According to RPBE, the (001) surface of Ru₈Al₃Ge₄Si₃ (P4mm, #99) (slab: large) has a ΔE_CO* (RPBE) of -0.20 eV.
According to RPBE, the (0001) surface of BiSb₂Te₄ (R-3m, #166) has a ΔE_CO* (RPBE) of -0.01 eV, a ΔE_COOH* (RPBE) of 0.08 eV and an E_ads(CO) − E_ads(COOH) (RPBE) of -0.09 eV.
At the RPBE level, the (0001) surface of CuHf4S8 (P3m1) (remark: relaxed again to a volume 8% larger than its try's) shows a ΔE_CO* (RPBE) of -0.67 eV.
According to RPBE, the (131) surface of HfTi₅N₆ (C2/m, #12) has a ΔE_CO* (RPBE) of -0.55 eV.
At the RPBE level, Ni₃BeAlSi (P3m1, #156) shows a ΔE_CO* (RPBE) of -0.97 eV.
According to RPBE, the (001) surface of TlTi₆O₄N₄ (P2₁/m, #11) has a ΔE_CO* (RPBE) of -0.04 eV.
According to RPBE, the (0001) surface of Pd₂Al₂Ge (P-3m1, #164) (slab: large) has a ΔE_CO* (RPBE) of -0.18 eV.
At the RPBE level, the (01-15) surface of In₃Te₂ (R-3m, #166) (remark: relaxed again to a volume 13% larger than its try's) shows a ΔE_CO* (RPBE) of -0.02 eV, a ΔE_COOH* (RPBE) of 0.26 eV and an E_ads(CO) − E_ads(COOH) (RPBE) of -0.28 eV.
At the RPBE level, the (112) surface of Ni₄H₃ (I4/mmm, #139) shows a ΔE_CO* (RPBE) of -1.39 eV.
At the RPBE level, the (110) surface of Ti₂RuOs (Fm-3m, #225) shows a ΔE_CO* (RPBE) of -2.19 eV.
At the RPBE level, the (100) surface of AlTi₇N₈ (Fm-3m, #225) shows a ΔE_CO* (RPBE) of -0.58 eV.
According to RPBE, the (010) surface of MgRhSn₂ (Cmcm, #63) has a ΔE_CO* (RPBE) of -0.42 eV.
At the RPBE level, the (130) surface of TiPt5Si (Cmcm) shows a ΔE_CO* (RPBE) of -1.32 eV.
According to RPBE, the (001) surface of SnTaS₃ (P-1, #2) has a ΔE_CO* (RPBE) of -0.01 eV, a ΔE_COOH* (RPBE) of 0.27 eV and an E_ads(CO) − E_ads(COOH) (RPBE) of -0.28 eV.
At the RPBE level, Ag₂Au₈Al (C2/m, #12) shows a ΔE_CO* (RPBE) of -0.13 eV, a ΔE_COOH* (RPBE) of 0.00 eV and an E_ads(CO) − E_ads(COOH) (RPBE) of -0.14 eV.